DFT results

crystal	symmetry	case	theory	result
orthorhombic NbCo2B4	Immm, no. 71	-	DFT-r2SCAN	electron-phonon coupling parameter 0.149; electron mean free path at 300 K 18.65 nm
hexagonal ScPt2Zn3	P6/mmm, no. 191	(0001) plane strained biaxially by +0.5%	WC	density of states within about 0.2 eV of the Fermi energy 0.553 states/eV per atom
rhombohedral ScInN2	R-3m, no. 166	-	DFT-PBEsol	orientationally averaged effective hole mass (harmonic average) 0.409 mₑ; G_H 121.1 GPa; Young's modulus E in the Hill approximation 301.3 GPa; C11 382.1 GPa; C12 112.0 GPa
Na2SiTeO6	R3	-	DFT-r2SCAN	ε_s 7.3